{"formula": "LaNi2Ge2(100) surface", "sg": "I4/mmm, tetragonal", "case": "8.3 Å film", "xc": "PBE", "work function φ [eV]": 3.87}